Calculated properties

Cs2SrZn2Se3S in Cm | r2SCAN meta-GGA | density 4.529 g/cm³ | mean distance to the nearest neighbour 2.754 Å | lattice constant a 16.27 Å | lattice constant b 4.243 Å | lattice constant c 8.521 Å | β of the conventional cell 110.1 °
CsYS2 in R-3m | DD-r²SCANH | calculated band gap 3.72 eV
NbO in Pm-3m, external pressure of 7.5 GPa | WC | density of states within about 0.2 eV of the Fermi level 0.378 states/eV per atom
Mg2Sc2Ni in I4/mmm, -1% biaxial strain in the (001) plane | HSE06 hybrid DFT (remark: without LO-TO splitting) | top optical phonon 272 cm⁻¹
RuCu8 in I4/mmm, external pressure of 6 GPa | HISS | calculated band gap 0.00 eV
LiPd2Cu9 in P-3m1 | DFT (PBEsol) | longitudinal speed of sound in a polycrystal 4.953 km/s | transverse speed of sound in a polycrystal 2.433 km/s | elastic Debye temperature 355.3 K
Cu4ZnAl in C2/m, (100)-plane biaxial strain: +0.75% | DFT (PBEsol) (remark: without LO-TO splitting) | top optical phonon 306 cm⁻¹
GeTiN2O in I4mm | r2SCAN meta-GGA | calculated smallest direct gap 1.426 eV
Sb4GaNAs4 in I-4 | MACE-MPA-0 (machine-learned potential) (remark: doubtful: it relaxed to a cell whose proportions differ from the given one's by over 8%) | volume 27.2 Å³ per atom
ScPd2Cu in P4/mmm | PET-OMat-S (machine-learned potential) | energy of formation -0.70 eV per atom
La3YO in Pm-3m, external pressure of 2 GPa | DFT-LDA (remark: without LO-TO splitting) | top optical phonon 332 cm⁻¹
LuScCu4O8 in I-4 | DFT (PBEsol) | energy of mixing from ScCu2O4 and LuCu2O4 in the I41/a structure 1.575 meV/atom | Poisson's ratio (Hill average) 0.351 | longitudinal speed of sound in a polycrystal 6.086 km/s | transverse speed of sound in a polycrystal 2.914 km/s | elastic Debye temperature 451.7 K
RuCu2Al2 in Cm | DFT (PBEsol) (remark: without LO-TO splitting) | top optical phonon 371 cm⁻¹
NaK2P in Fm-3m | r²SCAN+D3(BJ) | energy of formation -0.25 eV per atom
TaNb3Ga2B2 in Cm | DFT (PBEsol) | energy of formation -0.48 eV per atom
Fe2Pt2Ga in C2/m | PBEsol+SOC | density of states within about 0.4 eV of the Fermi level 0.782 states/eV per atom | largest spin moment on one atom 2.621 μB | largest orbital moment on one atom, in size 0.042 μB
WRu3 in P6_3/mmc | DFT (PBEsol) | energy of formation -0.07 eV per atom
BeZn2Te3 in P3m1, external pressure of 1 GPa | r2SCAN meta-GGA (remark: without LO-TO splitting) | top optical phonon 471 cm⁻¹
MnMoS4 in P2/m | DFT-LDA | net moment 0.42 μB per atom
LaGe5 in Immm, +2.25% biaxial strain in the (100) plane | r2SCAN meta-GGA (remark: without LO-TO splitting) | top optical phonon 209 cm⁻¹
CaGeN in P4/nmm | r2SCAN meta-GGA | lowest optical phonon at the zone centre (negative if imaginary) 129.1 cm⁻¹
15R-ZnS, (0001)-plane biaxial strain: +3% | DFT (PBEsol) | energy relative to the unstrained cell 16.18 meV/atom | mean in-plane stress, positive in tension 4.315 GPa
Co2RhAl3 in P4/mmm | DFT-LDA | net moment 0.00 μB per atom
MgCN2 in R-3m, external pressure of 16 GPa | DFT (PBEsol) | hole mass (harmonic mean over directions) 1.051 m_e